Within DFT (r2SCAN), PdVB5P6O26 [P2] is found to have an energy of formation of -2.33 eV per atom.
Within Boltzmann equation in r²SCAN, delafossite YCuO2 [R-3m] (temperature: 300) is found to have a mean width of the phonons, as a share of their frequency, at 300 K by the Boltzmann equation in r2SCAN of 1.78 % and a share of the lattice thermal conductivity that is tunnelling between modes at 300 K by the Boltzmann equation in r2SCAN of 0.51 %.
Within DFT (r2SCAN), the (110) surface of BaPbSi2O6 [Cmcm] is found to have a surface energy of 0.86 J/m².
Within hybrid DFT (HSE06), GaLi2GeO3N [P21] is found to have a volume of 10.9 Å³ per atom.
Within DFT (PBEsol), barium hafnium niobium oxide (Ba2HfNbO6) [Fm-3m] is found to have a net moment of 0.00 μB per atom.
Within r²SCAN+rVV10, La3Sb2S [P-3m1] is found to have a volume of 31.6 Å³ per atom.
Within DFT (r2SCAN), the Mn-Fe compound Mn5Fe2 [Cmmm] is found to have an energy of formation of 0.08 eV per atom.
BaGe2P2 [P42mc] was studied in DFT (r2SCAN), where its density equals 4.57 g/cm³, its energy above competing phases equals -21 meV/atom and its cohesive energy equals 3.94 eV/atom. In the lab, it shows a density of 4.6 g/cm³ (single crystal, measured density).
TaB2 [I41/amd] was studied in DFT (r2SCAN), where its density equals 12.32 g/cm³, its energy above competing phases equals 75 meV/atom, its cohesive energy equals 7.45 eV/atom and its states at Fermi level equals 0.30 per eV per atom. As measured, TaB2 (AlB2 type, P6/mmm) has a density of 12.6 g/cm³ (X-ray). As measured, TaB2 (P6/mmm) has a cohesive energy of 502.9 kcal/mol (derived from formation enthalpy at 298 K).
PZO [R-3] was studied in r²SCANh, where its electronic permittivity equals 4.21, its lowest optical vibration at Γ equals 87 cm⁻¹ and its highest vibration at Γ, with the longitudinal shift equals 667 cm⁻¹. As measured, PbZrO3 (Pbam) has an electronic permittivity of 4.8.
zirconium(IV) nitride(010) surface [Cmmm] was studied in DFT (r2SCAN), where its work function equals 4.64 eV.
ordered Sn0.25Ge0.25Si0.5 [I212121] was studied in hybrid DFT (HSE06), where its computed least direct gap equals 1.11 eV.
Within DFT (r2SCAN), Be2Ge3O8 [P2/m] is found to have a volume of 9.1 Å³ per atom.
Within DFT (r2SCAN), Li6RbSbO6 [R-3m] is found to have a net moment of 0.00 μB per atom.
Ti4Cu3Li2Na3O12 [C2/m] was studied in r²SCAN+U, where its electronic permittivity equals 4.89, its lowest optical vibration at Γ equals 51 cm⁻¹, its highest vibration at Γ, with the longitudinal shift equals 778 cm⁻¹ and its lowest polar vibration equals 51 cm⁻¹.
Within the Bethe-Salpeter equation for an X-ray absorption spectrum (on r²SCAN's bands), thionyl fluoride [Cm] is found to have a cross-section at the first peak of the S K edge by the Bethe-Salpeter equation of 0.70 Mb.
Within hybrid DFT (HSE06), GaInMg2SrN4 [P42/m] is found to have a computed least direct gap of 2.18 eV.
tantalum carbosulfide [R-3m] was studied in DFT (LDA), where its computed band gap equals 0.00 eV.
Within DFT (r2SCAN), potassium barium tantalum oxide (K3BaTa4O12) [Im-3m] is found to have a net moment of 0.00 μB per atom.
Mg3BiSb5 [I212121] was studied in r²SCAN+rVV10, where its shear modulus equals 14 GPa and its Young's modulus equals 36 GPa.
Within DFT (r2SCAN), BaZr4P6O24 [R-3] is found to have an energy of formation of -3.04 eV per atom.
Within r²SCAN+U, NbMoO5 [Cm] is found to have a volume of 13.9 Å³ per atom.
Ga4Ge2As4H5BrCl4 [P3m1] was studied in r²SCAN+rVV10, where its net moment equals 0.00 μB per atom.
the Na-Mg-Bi compound NaMgBi [Pbca] was studied in DFT (r2SCAN), where its net moment equals 0.00 μB per atom.
HfGeTe [P4/nmm] was studied in Meep, on r²SCAN, where its wire-grid extinction ratio at 365 nm equals 28.4 dB and its wire-grid transmittance at 365 nm equals 66 %.
Within DFT (r2SCAN), ordered Hf0.5Zr0.5Cl4 [C2] is found to have a shear modulus of 11 GPa and a Young's modulus of 28 GPa.
The (0001) surface plane of Mn-Co compound MnCo3 [P63/mmc] was studied in DFT (r2SCAN), where its surface energy equals 1.97 J/m².
Within hybrid DFT (HSE06), silver magnesium fluoride (Ag2MgF8) [P21/c] (wavelength: 193) is found to have a refractive index at 193 nm on HSE06's bands of 1.43 and a birefringence at 193 nm on HSE06's bands of 1.234.
Within r²SCAN+rVV10, thorium tin sulfide (Th3Sn2S3) [I4/mmm] is found to have a volume of 24.2 Å³ per atom.
Al4K2GeSiAs2(01-14) surface [P3m1] was studied in r²SCAN+rVV10, where its surface energy equals 0.63 J/m².
Within hybrid DFT (HSE06), Al2InZnAs3Se [R3m] is found to have a net moment of 0.00 μB per atom.
Within DFT (r2SCAN), zircon-type lutetium orthovanadate(100) surface [I41/amd] is found to have an ionization potential of 7.68 eV.